Calculated properties

B3 zinc(II) oxide (+2.4% [110] uniaxial strain, lateral dimensions fixed) was studied in r²SCAN, where its reciprocal of the direction-averaged inverse hole effective mass equals 0.493 m_e, its strain energy equals 4.616 meV/atom and its uniaxial stress σ (positive in tension) equals 5.173 GPa. As measured, unstrained ZnO (wurtzite, P63mc) has a hole mass of 0.59 m_e (single value).